Relaxed structures from a DFT study of Al on Zn's site next to interstitial H in ZnS (F-43m)

They can include metastable forms and reference structures, such as a clean host or a free molecule. Learned potentials proposed many of the starting structures, and made any amorphous part.

A periodic cell (AlHS128Zn127), relaxed in DD-r2SCAN (18.4% exact exchange):
257
Lattice="-10.7864 10.7864 10.7864 10.7864 -10.7864 10.7864 10.7864 10.7864 -10.7864" pbc="T T T"
S 9.441 9.434 -9.436
Zn 10.789 8.087 -8.085
Zn 8.097 10.78 -8.083
S 9.442 6.738 -6.737
S 6.744 9.434 -6.737
S 12.137 9.432 -6.735
Zn 5.389 5.392 -5.39
Zn 10.801 5.4 -5.384
Zn 8.095 8.087 -5.39
Zn 13.48 8.077 -5.38
Zn 5.395 10.773 -5.381
Zn 10.789 10.781 -5.39
S 6.738 6.742 -4.045
S 12.154 6.719 -4.022
S 9.442 9.434 -4.041
S 6.742 12.133 -4.043
S 4.046 14.833 -4.041
Zn 8.084 5.394 -2.697
Zn 5.389 8.087 -2.695
Zn 10.801 8.081 -2.703
Zn 2.695 10.788 -2.693
Zn 8.092 10.783 -2.695
Zn 5.394 13.482 -2.693
Zn 2.695 16.181 -2.693
Zn 16.123 2.738 -2.64
Zn 13.524 5.337 -2.641
S 9.425 6.755 -1.352
S 6.735 9.441 -1.35
S 4.043 1.35 -1.347
S 6.737 4.046 -1.35
S 12.01 4.043 -1.347
S 4.041 6.74 -1.349
S 1.347 9.439 -1.347
S 4.043 12.136 -1.347
S 1.35 14.83 -1.347
H 14.722 3.936 -1.239
Al 13.776 2.99 -0.294
Zn 5.389 0.001 0.002
Zn 10.854 0.068 -0.002
Zn 2.692 2.699 -0.002
Zn 8.079 2.698 -0.001
Zn 16.123 5.337 -0.041
Zn 5.389 5.395 0.001
Zn 10.724 5.425 0.041
Zn 2.694 8.088 0
Zn 8.079 8.1 0.002
Zn 5.39 10.789 0.002
Zn 2.698 13.485 0.004
Zn 0.002 16.177 0.002
S 12.294 1.508 1.189
S 4.043 -1.347 1.349
S 9.482 -1.304 1.33
S 1.349 1.347 1.35
S 6.738 1.348 1.349
S 4.043 4.044 1.347
S 1.347 6.74 1.348
S 4.044 9.435 1.347
S 1.347 12.133 1.347
S 6.74 12.135 1.35
S 4.049 14.836 1.349
S 1.348 17.527 1.35
S 17.531 1.343 1.354
S -1.342 4.045 1.355
S 9.418 4.041 1.363
S 6.739 6.743 1.35
S 12.129 6.745 1.354
S 9.434 9.442 1.351
S 14.829 4.043 1.472
Zn 13.484 0.068 2.629
Zn 10.854 2.698 2.629
Zn 5.399 -2.689 2.695
Zn 10.795 -2.678 2.688
Zn 16.181 -2.709 2.71
Zn 2.694 -0.004 2.701
Zn 8.108 0.009 2.688
Zn 0.003 2.695 2.701
Zn 5.389 2.695 2.695
Zn 2.694 5.391 2.694
Zn 8.077 5.395 2.71
Zn -0.005 8.087 2.694
Zn 5.392 8.093 2.7
Zn 10.779 8.098 2.703
Zn 2.695 10.782 2.693
Zn 8.087 10.789 2.702
Zn -0.004 13.482 2.693
Zn 5.395 13.486 2.699
Zn -2.694 16.178 2.7
Zn 2.7 16.181 2.699
Zn 16.211 2.656 2.759
Zn 13.442 5.425 2.759
S 4.048 -4.037 4.04
S 9.447 -4.031 4.036
S 14.825 -4.049 4.048
S 6.755 -1.339 4.036
S 12.152 -1.304 4.001
S -1.345 1.346 4.049
S 4.043 1.348 4.044
S 9.482 1.366 4.001
S 1.35 4.044 4.048
S 6.737 4.039 4.048
S -1.353 6.738 4.041
S 4.046 6.735 4.042
S 9.434 6.744 4.049
S 1.346 9.434 4.042
S 6.738 9.442 4.049
S -1.353 12.132 4.042
S 4.045 12.128 4.038
S 1.342 14.831 4.038
S 14.827 1.334 4.065
S -4.032 4.048 4.058
S 12.12 4.041 4.065
S 9.431 12.138 4.051
Zn 10.787 -5.386 5.386
Zn 8.091 -2.694 5.391
Zn 13.477 -2.672 5.369
Zn 5.399 0.001 5.386
Zn 10.795 0.009 5.375
Zn -2.687 2.694 5.404
Zn 2.696 2.694 5.395
Zn 8.114 2.691 5.369
Zn 13.484 2.698 5.404
Zn -5.393 5.394 5.398
Zn -0.004 5.392 5.39
Zn 5.392 5.389 5.396
Zn 10.772 5.395 5.405
Zn -2.7 8.087 5.388
Zn 2.694 8.079 5.383
Zn 8.086 8.095 5.396
Zn -0.007 10.78 5.385
Zn 5.4 10.801 5.402
Zn 10.781 10.789 5.396
Zn -2.707 13.481 5.383
Zn 2.691 13.478 5.373
Zn 8.076 13.481 5.407
S 14.827 -6.741 6.743
S 6.743 -4.043 6.74
S 12.137 -4.029 6.726
S 14.825 -1.352 6.745
S 4.048 -1.343 6.734
S 9.447 -1.339 6.727
S 1.348 1.347 6.743
S 12.134 1.348 6.744
S 6.757 1.351 6.726
S -1.345 4.047 6.748
S 4.045 4.041 6.743
S 9.434 4.039 6.745
S -4.045 6.742 6.744
S 1.346 6.739 6.74
S 6.742 6.739 6.741
S 12.132 6.743 6.744
S -6.74 9.441 6.748
S -1.353 9.434 6.739
S 4.048 9.425 6.728
S 9.433 9.442 6.745
S -4.048 12.133 6.74
S 1.343 12.129 6.738
S -1.362 14.835 6.728
S 4.039 14.825 6.7
S 6.718 12.155 6.764
Zn 10.784 -8.086 8.088
Zn 8.1 -5.39 8.086
Zn 13.477 -5.384 8.081
Zn 5.396 -2.686 8.087
Zn 10.787 -2.689 8.083
Zn 2.7 -0.002 8.088
Zn 8.096 0.001 8.083
Zn 0.002 2.695 8.092
Zn 5.402 2.691 8.081
Zn 10.787 2.695 8.093
Zn -2.7 5.392 8.094
Zn 2.695 5.39 8.088
Zn 8.087 5.389 8.091
Zn -5.395 8.087 8.094
Zn -0.014 8.078 8.088
Zn 5.393 8.085 8.089
Zn 10.783 8.093 8.091
Zn 2.656 10.724 8.058
Zn -8.092 10.789 8.092
Zn -2.709 10.773 8.088
Zn 8.081 10.801 8.083
Zn -0.063 13.442 8.058
Zn -5.397 13.482 8.088
S 6.782 -6.747 9.444
S 12.134 -6.737 9.433
S 4.039 -4.004 9.444
S 9.443 -4.037 9.434
S 1.342 -1.341 9.438
S 6.749 -1.343 9.434
S 4.049 1.348 9.433
S 9.438 1.348 9.439
S -1.351 1.35 9.439
S -4.047 4.045 9.442
S 1.35 4.043 9.439
S 6.74 4.041 9.438
S -6.741 6.74 9.442
S -1.352 6.738 9.444
S 4.046 6.737 9.437
S 9.441 6.735 9.436
S -9.437 9.435 9.439
S -4.049 9.435 9.444
S 1.334 9.418 9.442
S 6.755 9.425 9.435
S 4.043 12.011 9.44
S -1.368 12.12 9.442
Zn 8.109 -8.095 10.791
Zn 10.784 -5.391 10.783
Zn 2.691 -2.676 10.791
Zn 8.076 -2.71 10.789
Zn -0.004 0.004 10.788
Zn 5.395 -0.002 10.783
Zn 10.782 -0.004 10.788
Zn -2.698 2.697 10.789
Zn 2.698 2.693 10.784
Zn 8.088 2.694 10.786
Zn -5.384 5.402 10.792
Zn 0.001 5.39 10.788
Zn 5.394 5.39 10.788
Zn -8.09 8.088 10.789
Zn -2.672 8.114 10.792
Zn 2.697 8.079 10.785
Zn 8.099 8.079 10.789
Zn 5.425 10.724 10.827
Zn -10.783 10.782 10.788
S 6.718 -4.067 12.115
S 9.431 -1.355 12.132
S 4.045 -1.341 12.141
S 1.347 1.349 12.136
S 6.74 1.347 12.135
S -1.348 4.044 12.135
S 4.043 4.043 12.133
S 9.435 4.044 12.133
S 1.347 6.739 12.135
S 6.742 6.739 12.137
S -4.029 6.757 12.132
S 4.041 9.418 12.149
Zn 8.081 -5.386 13.468
Zn 5.4 -2.705 13.468
Zn 2.695 0.004 13.487
Zn 8.087 -0.005 13.48
Zn -0.004 2.695 13.487
Zn 5.39 2.695 13.481
Zn -2.69 5.4 13.482
Zn 2.695 5.39 13.482
S 4.048 -4.031 14.844
S 6.738 -1.353 14.827
S 1.346 -1.345 14.835
S 4.044 1.35 14.834
S -4.038 4.049 14.826
S 1.347 4.044 14.831
S 6.735 4.047 14.828
Zn 2.694 -2.687 16.19
Zn 5.392 -0.003 16.177
Zn 2.694 2.697 16.181
Zn -5.39 5.397 16.169
S 1.347 1.348 17.529
S -1.344 4.049 17.52
S -1.342 1.342 20.224

A periodic cell (AlHS128Zn127, charge +2), relaxed in r2SCAN:
257
Lattice="-10.7803 10.7803 10.7803 10.7803 -10.7803 10.7803 10.7803 10.7803 -10.7803" pbc="T T T"
H 8.972 11.665 -7.49
S 12.138 9.415 -6.752
Zn 8.103 8.038 -5.383
Zn 13.502 8.057 -5.379
S 9.43 4.039 -4.041
S 14.827 4.048 -4.041
S 6.734 6.734 -4.04
S 12.126 6.738 -4.044
S 4.038 9.43 -4.04
S 9.424 9.434 -4.05
S 6.738 12.119 -4.05
S 4.042 14.822 -4.044
Zn 10.778 2.694 -2.694
Zn 16.174 2.702 -2.701
Zn 8.088 5.383 -2.693
Zn 13.477 5.389 -2.692
Zn 5.392 8.087 -2.693
Zn 10.785 8.072 -2.682
Zn 8.089 10.784 -2.673
Zn 5.376 13.481 -2.682
Zn 2.693 16.173 -2.692
S 12.122 4.048 -1.351
S 6.739 9.435 -1.351
S 1.353 14.818 -1.351
S 4.037 1.343 -1.339
S 9.433 1.347 -1.348
S 6.739 4.039 -1.348
S 4.044 6.739 -1.348
S 9.428 6.739 -1.349
S 4.043 12.124 -1.349
Zn 5.404 0.002 0.002
Zn 10.775 0 -0.002
Zn 2.738 2.74 -0.039
Zn 8.093 2.696 -0.001
Zn 13.456 2.702 -0.001
Zn 18.866 2.663 -0.043
Zn 0.045 5.434 -0.039
Zn 5.411 5.404 -0.013
Zn 10.778 5.392 0.001
Zn 16.163 5.395 0.003
Zn 2.708 8.107 -0.013
Zn 8.089 8.089 0.002
Zn 0.001 10.789 -0.001
Zn 5.393 10.784 0.002
Zn 2.697 13.474 0.001
Zn 0.006 16.152 -0.001
Zn 2.699 18.859 0.003
S 4.036 -1.337 1.347
S 9.435 -1.345 1.35
S 6.744 1.347 1.347
S 12.123 1.349 1.346
S 17.477 1.357 1.322
S 4.059 4.047 1.346
S 9.434 4.045 1.347
S 14.817 4.045 1.345
S 6.741 6.742 1.348
S 12.125 6.74 1.345
S 1.351 6.755 1.346
S -1.349 9.44 1.347
S 4.046 9.437 1.348
S 9.433 9.434 1.348
S 1.349 12.129 1.347
S 6.738 12.128 1.348
S -1.347 14.819 1.346
S 4.044 14.821 1.344
S 1.349 17.513 1.345
S 1.325 1.387 1.378
S -1.309 4.021 1.378
Zn 18.4 -0.465 2.272
Al 0.129 2.825 2.642
Zn 2.763 5.459 2.647
Zn 5.396 -2.695 2.696
Zn 10.774 -2.696 2.697
Zn 2.739 -0.016 2.73
Zn 8.092 -0.001 2.698
Zn 13.45 -0.007 2.689
Zn 5.422 2.701 2.692
Zn 10.776 2.697 2.697
Zn 16.113 2.699 2.714
Zn -2.712 5.435 2.73
Zn 8.094 5.395 2.693
Zn 13.463 5.397 2.696
Zn 0.005 8.118 2.692
Zn 5.404 8.1 2.691
Zn 10.78 8.087 2.695
Zn -2.696 10.788 2.698
Zn 2.7 10.79 2.693
Zn 8.086 10.782 2.694
Zn 0.002 13.472 2.697
Zn 5.391 13.476 2.695
Zn 2.701 16.159 2.696
Zn 0.004 18.809 2.714
S 9.429 -4.043 4.042
S 12.122 -1.35 4.045
S 6.74 -1.349 4.041
S 9.435 1.347 4.043
S 14.798 1.346 4.043
S 4.06 1.352 4.043
S 6.746 4.047 4.044
S 12.124 4.048 4.042
S 1.376 4.072 4.03
S 17.499 4.053 4.028
S 9.435 6.741 4.043
S -1.343 6.756 4.042
S 4.055 6.751 4.05
S 1.351 9.441 4.044
S 6.742 9.438 4.046
S -1.349 12.13 4.043
S 4.045 12.131 4.043
S 9.43 12.126 4.042
S -4.046 14.818 4.045
S 1.352 14.82 4.042
S -1.35 17.494 4.043
S 17.462 -1.403 4.072
S -1.103 1.592 4.195
Zn 8.087 -2.698 5.391
Zn 13.459 -2.694 5.397
Zn 5.412 -0.011 5.401
Zn 10.775 -0.001 5.393
Zn 16.122 0.019 5.397
Zn 2.754 2.669 5.422
Zn 8.093 2.692 5.389
Zn 13.453 2.706 5.4
Zn -0.026 5.45 5.422
Zn 5.408 5.395 5.388
Zn 10.78 5.397 5.391
Zn 16.141 5.417 5.401
Zn -2.707 8.107 5.401
Zn 2.699 8.104 5.388
Zn 8.089 8.086 5.385
Zn -0.004 10.788 5.389
Zn 5.39 10.785 5.385
Zn -2.697 13.471 5.393
Zn 2.701 13.475 5.391
Zn 0.01 16.148 5.4
Zn -5.39 16.155 5.396
Zn 0.155 -0.118 5.524
Zn -2.814 2.85 5.524
S 9.428 -6.736 6.734
S 6.739 -4.045 6.741
S 12.119 -4.045 6.742
S 9.429 -1.35 6.74
S 4.045 -1.348 6.737
S 12.124 1.345 6.739
S 6.74 1.35 6.738
S 9.438 4.039 6.732
S 4.048 4.055 6.738
S -4.044 6.74 6.737
S 1.359 6.743 6.738
S 6.743 6.741 6.738
S 12.132 6.742 6.74
S -6.74 9.434 6.741
S -1.345 9.436 6.738
S 4.045 9.438 6.738
S 9.437 9.433 6.738
S -4.046 12.125 6.74
S 1.343 12.134 6.732
S 6.737 12.133 6.738
S -6.74 14.815 6.742
S 1.378 1.367 6.773
S -1.328 4.074 6.773
Zn 8.086 -5.39 8.078
Zn 13.486 -5.379 8.071
Zn 5.396 -2.699 8.089
Zn 10.778 -2.691 8.085
Zn 2.731 -0.013 8.122
Zn 8.088 0 8.087
Zn 13.468 0.003 8.087
Zn 0.006 2.701 8.133
Zn 5.399 2.694 8.088
Zn 10.778 2.694 8.086
Zn -2.709 5.426 8.122
Zn 2.697 5.393 8.096
Zn 8.085 5.374 8.069
Zn -5.394 8.092 8.089
Zn -0.002 8.095 8.088
Zn 5.383 8.079 8.074
Zn 10.787 8.09 8.079
Zn -2.695 10.784 8.087
Zn 2.679 10.78 8.069
Zn 8.073 10.769 8.059
Zn -5.387 13.473 8.085
S 12.128 -6.737 9.424
S 4.045 -4.043 9.434
S 9.427 -4.047 9.441
S 1.347 -1.348 9.431
S 6.738 -1.348 9.433
S 12.123 -1.346 9.432
S -1.347 1.348 9.439
S 9.432 1.348 9.432
S 4.055 1.354 9.444
S -4.043 4.042 9.431
S 6.74 4.044 9.432
S 1.355 4.051 9.445
S -6.739 6.741 9.434
S 4.044 6.74 9.434
S 9.45 6.716 9.412
S -1.341 6.751 9.443
S -4.044 9.434 9.433
S 1.349 9.435 9.431
S 6.736 9.432 9.432
S 4.02 12.145 9.412
S 6.749 -6.738 9.451
S -9.434 9.445 9.451
Zn 8.072 8.014 10.716
Zn 5.319 10.768 10.716
Zn 10.748 10.781 10.737
Zn 2.696 -2.697 10.784
Zn 8.087 -2.681 10.782
Zn 0.004 -0.004 10.791
Zn 5.399 -0.001 10.789
Zn -2.7 2.7 10.791
Zn 2.699 2.692 10.792
Zn 8.085 2.691 10.779
Zn -5.393 5.392 10.784
Zn -0.004 5.395 10.792
Zn 5.382 5.377 10.774
Zn -2.697 8.095 10.789
Zn 2.681 8.077 10.774
S 6.748 -4.049 12.127
S 4.045 -1.35 12.125
S 1.348 1.346 12.129
S 6.74 1.35 12.13
S -1.349 4.044 12.129
S 4.043 4.042 12.132
S -4.045 6.741 12.125
S 1.346 6.739 12.132
S 6.733 6.733 12.128
S 4.037 9.428 12.128
S 9.442 9.393 12.102
Zn 5.39 -2.689 13.476
Zn 2.697 -0.002 13.475
Zn -0.006 2.69 13.474
Zn 5.388 2.69 13.477
Zn -2.698 5.392 13.475
Zn 2.674 5.37 13.472
Zn 8.077 5.365 13.47
Zn 5.315 8.011 13.472
S 4.037 -4.036 14.817
S 1.347 -1.346 14.82
S 6.736 -1.345 14.822
S 4.042 1.345 14.822
S -4.042 4.043 14.82
S 1.337 4.033 14.827
S -6.731 6.733 14.817
S 4.011 6.707 14.843
Zn 2.691 -2.688 16.169
Zn -0.001 0 16.161
Zn 5.387 0.003 16.171
Zn -2.696 2.695 16.161
Zn 2.696 2.692 16.163
Zn -5.383 5.386 16.169
Zn -0.003 5.392 16.163
S 1.349 1.344 17.515
Zn 0.009 2.704 18.831
Zn 2.695 0.002 18.858
S -1.345 1.35 20.192

A periodic cell (AlHS128Zn127), relaxed in r2SCAN:
257
Lattice="-10.7803 10.7803 10.7803 10.7803 -10.7803 10.7803 10.7803 10.7803 -10.7803" pbc="T T T"
S 9.436 9.429 -9.43
Zn 10.783 8.083 -8.08
Zn 8.092 10.774 -8.079
S 9.436 6.735 -6.734
S 6.74 9.429 -6.734
S 12.13 9.427 -6.732
Zn 5.386 5.389 -5.387
Zn 10.794 5.398 -5.382
Zn 8.09 8.082 -5.387
Zn 13.472 8.073 -5.377
Zn 5.392 10.766 -5.378
Zn 10.783 10.775 -5.388
S 6.734 6.738 -4.043
S 12.147 6.716 -4.021
S 4.037 9.429 -4.039
S 9.436 9.429 -4.039
S 6.739 12.126 -4.04
S 4.044 14.825 -4.038
Zn 8.08 5.391 -2.696
Zn 5.386 8.082 -2.694
Zn 10.794 8.077 -2.703
Zn 2.693 10.781 -2.691
Zn 8.088 10.777 -2.694
Zn 5.391 13.474 -2.692
Zn 2.694 16.172 -2.692
Zn 16.114 2.736 -2.639
Zn 13.515 5.335 -2.64
S 9.418 6.753 -1.351
S 4.041 1.349 -1.346
S 6.733 4.044 -1.349
S 11.998 4.045 -1.35
S 4.039 6.736 -1.348
S 1.347 9.434 -1.346
S 6.73 9.437 -1.349
S 4.041 12.13 -1.346
S 1.349 14.822 -1.346
H 14.715 3.935 -1.24
Al 13.767 2.987 -0.292
Zn 5.386 0.001 0.001
Zn 10.846 0.066 -0.001
Zn 2.69 2.697 -0.002
Zn 8.074 2.696 -0.001
Zn 16.115 5.335 -0.04
Zn 5.386 5.392 0.001
Zn 10.716 5.423 0.04
Zn 2.692 8.084 0
Zn 8.074 8.096 0.002
Zn -0.004 10.777 0.002
Zn 5.387 10.783 0.002
Zn 2.697 13.478 0.004
Zn 0.002 16.168 0.002
S 12.284 1.504 1.191
S 4.041 -1.347 1.348
S 9.476 -1.304 1.33
S 1.348 1.346 1.349
S 6.735 1.347 1.348
S 4.041 4.041 1.346
S 1.346 6.736 1.347
S 6.735 6.739 1.35
S 4.041 9.43 1.346
S 9.428 9.436 1.35
S 1.346 12.127 1.347
S 6.736 12.128 1.349
S 4.047 14.828 1.348
S 1.347 17.517 1.349
S 17.521 1.342 1.353
S -1.341 4.043 1.354
S 9.412 4.039 1.362
S 12.122 6.741 1.353
S 14.825 4.045 1.477
Zn 13.477 0.066 2.629
Zn 10.846 2.697 2.629
Zn 5.396 -2.688 2.694
Zn 10.788 -2.677 2.687
Zn 16.173 -2.708 2.709
Zn 2.693 -0.003 2.699
Zn 8.103 0.008 2.687
Zn 0.003 2.694 2.699
Zn 5.386 2.694 2.694
Zn 2.693 5.387 2.693
Zn 8.072 5.393 2.709
Zn -0.005 8.083 2.692
Zn 5.389 8.088 2.698
Zn 10.774 8.093 2.701
Zn 2.694 10.777 2.691
Zn 8.082 10.783 2.7
Zn -0.004 13.474 2.691
Zn 5.392 13.479 2.697
Zn -2.693 16.169 2.698
Zn 2.698 16.172 2.697
Zn 16.203 2.655 2.76
Zn 13.435 5.423 2.759
S 4.046 -4.035 4.037
S 9.441 -4.029 4.034
S 14.817 -4.047 4.046
S 6.751 -1.339 4.034
S 12.145 -1.304 4
S -1.345 1.345 4.047
S 4.041 1.347 4.042
S 9.475 1.365 4
S 1.349 4.042 4.045
S 6.733 4.037 4.046
S -1.352 6.735 4.039
S 4.044 6.731 4.039
S 9.428 6.74 4.047
S 1.345 9.429 4.039
S 6.734 9.436 4.047
S -1.352 12.126 4.039
S 4.042 12.122 4.036
S 9.426 12.131 4.049
S 1.341 14.823 4.036
S 14.819 1.333 4.063
S -4.028 4.047 4.057
S 12.113 4.039 4.063
Zn 10.781 -5.384 5.383
Zn 8.087 -2.693 5.388
Zn 13.47 -2.671 5.366
Zn 5.396 0.002 5.383
Zn 10.788 0.008 5.372
Zn -2.685 2.693 5.401
Zn 2.695 2.693 5.392
Zn 8.109 2.69 5.366
Zn 13.476 2.696 5.401
Zn -5.39 5.391 5.395
Zn -0.003 5.389 5.387
Zn 5.389 5.386 5.393
Zn 10.766 5.393 5.403
Zn -2.699 8.082 5.385
Zn 2.692 8.074 5.38
Zn 8.082 8.09 5.393
Zn -0.007 10.774 5.383
Zn 5.397 10.795 5.399
Zn 10.775 10.783 5.393
Zn -2.706 13.473 5.38
Zn 2.69 13.471 5.37
Zn 8.072 13.473 5.403
S 14.819 -6.737 6.739
S 6.739 -4.041 6.736
S 12.13 -4.027 6.722
S 4.046 -1.342 6.73
S 9.441 -1.339 6.724
S 1.347 1.346 6.739
S 6.753 1.35 6.722
S 12.127 1.347 6.741
S -1.344 4.044 6.745
S 4.043 4.039 6.739
S 9.429 4.037 6.742
S -4.042 6.738 6.741
S 1.345 6.735 6.736
S 6.738 6.735 6.737
S 12.125 6.739 6.74
S -6.736 9.437 6.745
S -1.352 9.429 6.735
S 4.046 9.419 6.723
S 9.428 9.436 6.741
S -4.045 12.126 6.736
S 1.342 12.123 6.734
S -1.362 14.827 6.723
S 4.036 14.817 6.696
S 6.715 12.148 6.76
Zn 10.778 -8.082 8.084
Zn 8.096 -5.387 8.082
Zn 13.469 -5.381 8.076
Zn 5.393 -2.684 8.082
Zn 10.781 -2.688 8.079
Zn 2.698 -0.002 8.084
Zn 8.092 0.002 8.079
Zn 0.002 2.693 8.088
Zn 5.399 2.689 8.076
Zn 10.781 2.694 8.089
Zn -2.698 5.389 8.089
Zn 2.694 5.387 8.084
Zn 8.082 5.386 8.087
Zn -5.392 8.082 8.089
Zn -0.014 8.073 8.083
Zn 5.39 8.08 8.085
Zn 10.777 8.088 8.086
Zn 2.654 10.716 8.052
Zn -8.088 10.783 8.088
Zn -2.708 10.766 8.083
Zn 8.076 10.795 8.078
Zn -0.065 13.435 8.052
Zn -5.394 13.474 8.084
S 6.779 -6.743 9.439
S 12.127 -6.733 9.428
S 4.037 -4.001 9.438
S 9.438 -4.035 9.429
S 1.341 -1.341 9.433
S 6.745 -1.342 9.429
S -1.351 1.349 9.434
S 4.047 1.347 9.428
S 9.433 1.347 9.434
S -4.044 4.043 9.436
S 1.349 4.041 9.434
S 6.736 4.039 9.432
S -6.738 6.736 9.436
S -1.351 6.734 9.438
S 4.044 6.734 9.431
S 9.436 6.731 9.431
S -9.431 9.43 9.434
S -4.047 9.429 9.438
S 1.332 9.412 9.437
S 6.752 9.419 9.429
S 4.044 11.998 9.431
S -1.368 12.113 9.437
Zn 8.105 -8.09 10.785
Zn 10.778 -5.388 10.777
Zn 2.69 -2.675 10.785
Zn 8.072 -2.708 10.783
Zn -0.004 0.004 10.782
Zn 5.391 -0.002 10.777
Zn -2.697 2.695 10.783
Zn 2.697 2.691 10.778
Zn 8.083 2.693 10.78
Zn -5.382 5.399 10.786
Zn 0.001 5.387 10.782
Zn 5.391 5.387 10.781
Zn -8.085 8.084 10.783
Zn -2.671 8.109 10.786
Zn 2.696 8.075 10.779
Zn 8.095 8.074 10.783
Zn 5.423 10.716 10.821
Zn -10.777 10.776 10.781
S 6.716 -4.064 12.108
S 9.426 -1.353 12.125
S 4.042 -1.341 12.134
S 1.346 1.348 12.129
S 6.736 1.346 12.128
S -1.347 4.041 12.128
S 4.041 4.041 12.126
S 9.43 4.042 12.126
S 1.346 6.735 12.129
S 6.739 6.735 12.13
S -4.027 6.753 12.126
S 4.038 9.412 12.143
Zn 8.077 -5.383 13.461
Zn 5.397 -2.703 13.461
Zn 2.693 0.004 13.479
Zn 8.082 -0.005 13.472
Zn -0.004 2.693 13.479
Zn 5.387 2.693 13.473
Zn -2.688 5.397 13.474
Zn 2.693 5.387 13.474
S 4.046 -4.028 14.837
S 6.734 -1.352 14.819
S 1.345 -1.344 14.827
S 4.041 1.349 14.826
S -4.035 4.046 14.818
S 1.347 4.041 14.822
S 6.73 4.044 14.819
Zn 2.692 -2.685 16.181
Zn 5.389 -0.003 16.168
Zn 2.692 2.695 16.172
Zn -5.387 5.394 16.159
S 1.346 1.348 17.519
S -1.343 4.046 17.51
S -1.341 1.341 20.213
